* triclinic Bi₂Br₇Rb [P-1], (010) facet, 9.1 Å thick: HSE06 hybrid DFT computed band gap 3.76 eV
* Fe2Co2Al7 [C2/m], (010) surface, 3.7 Å film: HSE03 computed band gap 0.00 eV
* orthorhombic ordered Mg₀.₂₅Cd₀.₅Zn₀.₂₅O [Cmmm]: DFT-LDA computed band gap 0.00 eV
* rhombohedral Au₂PtSc₄Zn [R-3m]: vdW-DF2 computed band gap 0.00 eV
* tetragonal Cu₃Ge [I4/mmm], (100) facet, 3.7 Å thick: HSE06 hybrid DFT computed band gap 0.00 eV
* Ag3AsS4 [Pmn21], (100) surface, 7.7 Å film: HISS computed band gap 3.20 eV
* orthorhombic In₂PdSc [Cmcm], (001) facet, 3.6 Å thick: HSE12s computed band gap 0.00 eV
* cubic AgCo₄Se₈ [F-43m], (001) facet, 14.9 Å thick: HSE12 computed band gap 0.00 eV
* Pb3Zn2S2Te3 [Cm]: HISS+SOC computed band gap 1.08 eV
* tetragonal MnPd₄ [I4/m]: r2SCAN+SOC (remark: not the ground state) computed band gap 0.00 eV
* monoclinic ordered Ba₁.₅Sr₀.₅HfSe₄ [Pm]: DFT (PBEsol) computed band gap 1.88 eV
* Rh4Co [I4/m], (110) surface, 4.2 Å film: HISS computed band gap 0.00 eV
* hexagonal CoTi₅ [P6₃/mmc], (10-10) facet, 4.7 Å thick: DFT (PBEsol) computed band gap 0.00 eV
* tetragonal AuTaW [P4/nmm], (100) facet, 8.2 Å thick: DFT-LDA computed band gap 0.00 eV
* La2S3 [C2/m], (010) surface, 6.3 Å film: HISS computed band gap 3.53 eV [observed: bulk La2S3 (phase not stated): band gap = 2.8 eV]
* rhombohedral CsF₆Re [R-3], (11-20) facet, 4.0 Å thick: HISS computed band gap 3.23 eV
* TeSe2 [R-3m], sheet, 5 layers: HSE06+D3 computed band gap 0.60 eV
* NbW2 [P-3m1], (10-10) surface, 7.8 Å film: r2SCAN+SOC computed band gap 0.00 eV
* hexagonal InLaRu [P-62m], (10-10) facet, 19.3 Å thick: HSE06 hybrid DFT computed band gap 0.00 eV
* monoclinic IrO₄Sc [P2₁/c]: HISS+SOC (remark: doubtful) computed band gap 1.35 eV
* Cs2N3Br [P4/mbm], (100) surface, 6.3 Å film: HSEsol computed band gap 4.83 eV
* orthorhombic CdPb₄S₅ [Immm], (100) facet, 4.1 Å thick: HSE06 hybrid DFT (remark: doubtful: the cells may differ in a second way, such as a distortion that only some of them made, so their differences needn't come from the stated change) computed band gap 2.45 eV
* Al₂As₃B, (010) thin film, thickness ≈ 11 Å, indices referred to the ordered cell, P substituted for the outermost As: HSE12s computed band gap 1.25 eV
* Ta3Al2 [P4/mbm], (100) surface, 10.4 Å film: HISS+SOC computed band gap 0.00 eV